Simulation summary

a Si vacancy near the interface of SiO2 on 4H-SiC(11-20) (0.7 Å into the 4H-SiC from interface 2, at a site bonded to 3 C + 1 O) was studied in HSE06 (remark: one site in one model; the defect moves or rebonds away from this site; includes a wider rearrangement of the stack; not converged with the cell's size; this method missed its lab check), where its vertical transition level for charge +2 to +1 above the VBM of 4H-SiC equals 1.84 eV, its E_rel (q: +2 → +1, after the vertical transition) equals 0.60 eV, its vertical transition level for charge +1 to +2 above the VBM of 4H-SiC equals 0.54 eV, its E_rel (q: +1 → +2, after the vertical transition) equals 0.69 eV and its ΔQ (+2/+1) equals 1.3 amu^½ Å.
O at an interstitial site near the interface between (0001)-oriented 4H-SiC and its Al2O3 overlayer (0.4 Å into the amorphous Al2O3 from interface 2, the C face, (000-1), of 4H-SiC against Al2O3, bonded to 3 Si at charge +2, bonded to 2 Al + 1 C at charge -2) was studied in HSE06 (remark: one site in one model; a metastable level; includes a wider rearrangement of the stack; the defect moves or rebonds away from this site; its depth differs with its charge; this method missed its lab check; includes rebonding), where its vertical transition level for charge +1 to +2 above the VBM of 4H-SiC equals 1.14 eV, its E_rel (q: +1 → +2, after the vertical transition) equals 0.89 eV and its ΔQ (+2/+1) equals 2.3 amu^½ Å.